compound, symmetry, case, functional, remark, result
FeKRb₂F₅, "P4/mbm, tetragonal", -, r2SCAN, -, net spin moment 0.45 μB/atom
ZnMg₃O₄, "R3̄m, rhombohedral", -1% strain applied along the [112̄0] axis, rigid-ion Morse (force field), without LO-TO splitting, highest-frequency Γ mode without LO–TO splitting 721 1/cm
HfMoN, P3m1, on the lattice of HfMoC, PBEsol, -, D(E) averaged from about 0.2 eV below to about 0.2 eV above E_F 0.346 states/eV per atom; avg. Fermi velocity v_F 5.560 10⁵ m/s; direction-averaged ω_p 4.602 eV; in-plane Drude plasma frequency 4.445 eV; c-axis Drude plasma frequency 4.900 eV; ρ_0λ averaged over transport directions 14.03 10⁻¹⁶ Ω m²
yttrium niobate, "P2/c, monoclinic", starting from a monoclinic Pc cell, PBEsol, doubtful: it includes the strain energy of another functional's geometry, ΔE relative to P2/c -0.01 meV atom⁻¹